Q: What does rev-vdW-DF2 on r²SCAN+rVV10 geometries give for one Sr atom on free-standing monolayer 1H-WS2 with O in place of one S of the upper face (remark: not checked against measurements; assumes that the spin changes freely)?
A: The barrier to pass through the sheet from where it lands (from above) is 8.58 eV and the barrier to pass through the sheet from where it lands (from below) is 7.81 eV.

Task: estimate the rev-vdW-DF2 on r²SCAN+rVV10 geometries result for single Mg atom on freestanding pristine monolayer GaS (remark: not checked against measurements; the highest hop lies on one face, not in the crossing).
Answer: barrier to pass through the sheet from where it lands 1.45 eV

Task: estimate the HSE06+rVV10 on r²SCAN+rVV10 geometries result for one Hf atom on substrate-free graphene with a V$_6$ hole (one C6 ring removed) and one F attached to each of its 6 rim atoms (remark: not checked against measurements; a trap on the path costs more to leave).
Answer: barrier to pass through the sheet from where it lands 0.52 eV

Task: estimate the RPBE on r²SCAN+rVV10 geometries result for isolated Ga atom on substrate-free 1H-WSe$_2$ single layer with a same-side Se vacancy pair on nearest-neighbour sites of the upper face (remark: not checked against measurements).
Answer: barrier to pass through the sheet from where it lands (from above) 3.15 eV and barrier to pass through the sheet from where it lands (from below) 2.82 eV

Q: What does RPBE-D3(0) on r²SCAN+rVV10 geometries give for one O atom on free-standing graphene with a divacancy whose 4 rim atoms are replaced by O (remark: r2SCAN+rVV10 missed the one such barrier measured; bonds of the sheet break open; a lower site may be missing; only between two bound sites, not for getting free; changing places with one of the sheet's atoms may be far easier; changing places with one of the sheet's atoms is probably far easier; partly strain, at r2SCAN+rVV10's lattice constant)?
A: The barrier to pass through the sheet from where it lands is 1.13 eV.

Q: What does rev-vdW-DF2 on r²SCAN+rVV10 geometries give for free-standing monolayer 1H-MoS$_2$ at 4% biaxial tension with two S vacancies, one in each face and as close as possible, plus one adsorbed Ta atom (remark: not checked against measurements; leaving the opening costs more)?
A: The barrier to pass through the sheet from where it lands is 1.82 eV.

Task: estimate the RPBE on r²SCAN+rVV10 geometries result for one Pb atom on free-standing monolayer 1T-PtSe2 with two Se vacancies, one in each face and as close as they can be (remark: not checked against measurements; leaving the opening costs more).
Answer: barrier to pass through the sheet from where it lands 1.44 eV

Q: What does r²SCAN+rVV10 give for Pb adatom on a free-standing GaSe monolayer containing a single top-layer Se vacancy (remark: not checked against measurements; from below, a trap on the path costs more to leave; assumes that the spin changes freely)?
A: The barrier to pass through the sheet from where it lands (from above) is 2.75 eV and the barrier to pass through the sheet from where it lands (from below) is 1.29 eV.

Q: What does HSE06+rVV10 on r²SCAN+rVV10 geometries give for single Hf atom on freestanding 1T-HfS$_2$ monolayer with two S vacancies at nearest sites on opposite faces (remark: not checked against measurements; a trap on the path costs more to leave; assumes that the spin changes freely)?
A: The barrier to pass through the sheet from where it lands is 1.92 eV.

Task: estimate the r²SCAN+rVV10 result for one Nb atom on free-standing monolayer 1H-WS2 with two neighbouring S vacancies in the upper face (remark: not checked against measurements; from below, a trap on the path costs more to leave).
Answer: barrier to pass through the sheet from where it lands (from above) 4.25 eV and barrier to pass through the sheet from where it lands (from below) 1.00 eV

Task: estimate the HSE06+rVV10 on r²SCAN+rVV10 geometries result for single Cr atom on suspended pristine single-layer 1H-MoS$_2$, 2% biaxial tension applied (remark: not checked against measurements; assumes that the spin changes freely).
Answer: barrier to pass through the sheet from where it lands 2.70 eV

Task: estimate the r²SCAN+rVV10 result for one O atom on free-standing monolayer h-BN with a four-atom hole (one N and its three neighbours) whose 6 rim atoms are replaced by O (remark: r2SCAN+rVV10 missed the one such barrier measured; the top is that of leaving the landing site, not of the opening itself; assumes that the spin changes freely; changing places with one of the sheet's atoms may be far easier).
Answer: barrier to pass through the sheet from where it lands 1.77 eV

Task: estimate the HSE06+rVV10 on r²SCAN+rVV10 geometries result for individual V atom on a free-standing 1H-WSe$_2$ monolayer in which O occupies one Se site of the upper Se plane (remark: not checked against measurements; the path crosses beside the opening; from below, a trap on the path costs more to leave; assumes that the spin changes freely).
Answer: barrier to pass through the sheet from where it lands (from above) 2.08 eV and barrier to pass through the sheet from where it lands (from below) 1.60 eV

Q: What does r²SCAN+rVV10 give for lone Ga adatom on a suspended 1T-PtSe$_2$ sheet, one layer thick, with a single Pt vacancy (remark: not checked against measurements; a trap on the path costs more to leave; from below, a trap on the path costs more to leave; leaving the opening costs more)?
A: The barrier to pass through the sheet from where it lands (from above) is 0.03 eV and the barrier to pass through the sheet from where it lands (from below) is 1.49 eV.

Task: estimate the HSE06-D3(BJ) on r²SCAN+rVV10 geometries result for one F atom on freestanding graphene with an SW defect (remark: r2SCAN+rVV10 missed the one such barrier measured; bonds of the sheet break open; the atom probably desorbs more easily than it passes; partly strain, at r2SCAN+rVV10's lattice constant).
Answer: barrier to pass through the sheet from where it lands 5.70 eV

Q: What does RPBE-D3(0) on r²SCAN+rVV10 geometries give for a single F atom on free-standing single-layer 1H-WSe$_2$ with a monovacancy in the upper Se plane (remark: r2SCAN+rVV10 missed the one such barrier measured; bonds of the sheet break open; the atom probably desorbs more easily than it passes; partly strain, at r2SCAN+rVV10's lattice constant)?
A: The barrier to pass through the sheet from where it lands (from above) is 4.83 eV and the barrier to pass through the sheet from where it lands (from below) is 2.77 eV.

Q: What does r²SCAN+rVV10 give for a single Li atom on unsupported pristine single-layer graphene at 2% equibiaxial tensile strain (remark: not checked against measurements)?
A: The barrier to pass through the sheet from where it lands is 6.67 eV.

Task: estimate the r²SCAN+rVV10 result for individual Ta atom on a free-standing 1H-MoTe$_2$ monolayer in which O occupies one Te site of the upper Te plane (remark: not checked against measurements; the top is a crossing of two electronic states; the path crosses beside the opening; a trap on the path costs more to leave; from below, a trap on the path costs more to leave).
Answer: barrier to pass through the sheet from where it lands (from above) 4.37 eV and barrier to pass through the sheet from where it lands (from below) 0.29 eV

Q: What does HSE06+rVV10 on r²SCAN+rVV10 geometries give for single In atom on freestanding graphene containing a C monovacancy at 4% biaxial tension (remark: not checked against measurements; assumes that the spin changes freely; leaving the opening costs more)?
A: The barrier to pass through the sheet from where it lands is 0.77 eV.

Q: What does HSE06+rVV10 on r²SCAN+rVV10 geometries give for individual Cd atom on a free-standing 1H-WS$_2$ monolayer in which O occupies one S site of the upper S plane (remark: not checked against measurements)?
A: The barrier to pass through the sheet from where it lands (from above) is 8.05 eV and the barrier to pass through the sheet from where it lands (from below) is 7.91 eV.

Q: What does r²SCAN+rVV10 give for a single Cl atom on suspended graphene containing a 21.8° pentagon-heptagon tilt grain boundary (remark: r2SCAN+rVV10 missed the one such barrier measured; bonds of the sheet break open; a lower site may be missing; the atom probably desorbs more easily than it passes)?
A: The barrier to pass through the sheet from where it lands is 8.60 eV.

Task: estimate the r²SCAN+rVV10 result for one Cl atom on free-standing monolayer h-BN with a single B vacancy whose 3 rim atoms are replaced by O (remark: r2SCAN+rVV10 missed the one such barrier measured; bonds of the sheet break open; the atom probably desorbs more easily than it passes).
Answer: barrier to pass through the sheet from where it lands 3.47 eV

Task: estimate the rev-vdW-DF2 on r²SCAN+rVV10 geometries result for single Re atom on suspended single-layer 1H-MoSe$_2$ with one V_Se in the top face (remark: not checked against measurements; the top is a crossing of two electronic states; from below, a trap on the path costs more to leave; assumes that the spin changes freely; this method shows no barrier at that structure).
Answer: barrier to pass through the sheet from where it lands (from below) -0.36 eV

Task: estimate the rev-vdW-DF2 on r²SCAN+rVV10 geometries result for one Pt atom on free-standing pristine monolayer 1H-WSe2, at 2% biaxial tension (remark: not checked against measurements; the top is a crossing of two electronic states).
Answer: barrier to pass through the sheet from where it lands 1.81 eV